Ti<sub>3</sub>IrRh<sub>2</sub> (101) surface [P4/mmm, no. 123], 8.4 Å film
functional: PBEsol
calculated band gap: 0.00 eV

In3Ga4Ge2 [P-62m], (10-10) surface, 18.8 Å film
functional: SG4
calculated band gap: 0.00 eV

InAlBP3 [P3m1], (11-20) surface, 9.3 Å film
functional: HSE06
calculated band gap: 1.21 eV

CaTlSCl [R3m, no. 160]
functional: HSE06
calculated band gap: 3.29 eV

KCd<sub>2</sub>F<sub>5</sub> (100) surface [Immm, no. 71], 7.0 Å film
functional: HSE06
calculated band gap: 5.37 eV

NdRu2CP [Cmcm]
functional: r2SCAN
calculated band gap: 0.00 eV

ordered WSe<sub>0.5</sub>Te<sub>1.5</sub> [P2<sub>1</sub>/m, no. 11]
functional: evGW0@PBEsol
calculated band gap: 1.11 eV

Rb2AgRhCl6, (10-10) film, about 12 Å thick (on the ordered crystal's own axes), with Na for the outermost Rb
functional: HISS
calculated band gap: 3.60 eV

CaMgTeSO8 [P3m1]
functional: DD-r²SCANH
calculated band gap: 6.83 eV

Hf<sub>4</sub>MoGe<sub>3</sub> (100) surface [I4/mcm, no. 140], 10.4 Å film
functional: PBEsol
calculated band gap: 0.00 eV

VAu (010) surface [P2<sub>1</sub>/m, no. 11], 5.5 Å film
functional: HSE06
calculated band gap: 0.00 eV

Mg2CdZnO4 [P3m1], (11-20) surface, 5.0 Å film
functional: HSEsol
calculated band gap: 3.06 eV

VW<sub>8</sub> (100) surface [I4/mmm, no. 139], 18.8 Å film
functional: HISS
calculated band gap: 0.00 eV

IrRhZnAl (110) surface [F-43m, no. 216], 8.4 Å film
functional: PBEsol+DMFT
calculated band gap: 0.00 eV

NiPdAuZn [Pmmm, no. 47]
functional: PBEsol+DMFT
calculated band gap: 0.00 eV

KRh<sub>2</sub>As<sub>2</sub> (101) surface [I4/mmm, no. 139], 11.4 Å film
functional: HSE06
calculated band gap: 0.00 eV